DFT results

## OH-terminated amorphous SiO2 (4.1 OH nm⁻²), reaction O-H* + MoOF4 → O-MoF4(OH)*, A = 1.45 nm² per cell
r²SCAN+rVV10 results
remark: one patch of a glass that a learned potential made; the slab has a lower form
length of the new H-O bond in the product: 1.04 Å
length of the new Mo-O bond in the product: 1.91 Å